Computed values

Calculations on Pt on Si's site near the interface of pseudomorphic Si0.75Ge0.25 on Si(001) (1.9 Å into the Si from interface 1, at a site bonded to 4 Si) with HSE06 (remark: one site in one model; one charge is only metastable) yield a defect transition level (+2/+1) above EV of Si0.75Ge0.25 of -0.19 eV, an EC − Et (+2/+1, Si0.75Ge0.25) of 1.10 eV, a thermodynamic transition level ε(+2/+1) relative to the Si valence band maximum of 0.08 eV, a trap level depth Ec − Et for the +2/+1 transition, relative to Ec of silicon of 1.05 eV, a defect transition level (-1/-2) above EV of Si0.75Ge0.25 of 0.98 eV and an EC − Et (-1/-2, Si0.75Ge0.25) of -0.07 eV.
With HSE06, we obtain for S on Si's site near the interface of SiO2 on Si0.75Ge0.25(001) strained to Si (3.9 angstroms inside the Si0.75Ge0.25 from interface 1) (remark: one site in one model; one charge is only metastable; this method missed its lab check) a defect transition level (+2/+1) above EV of Si0.75Ge0.25 of -0.05 eV.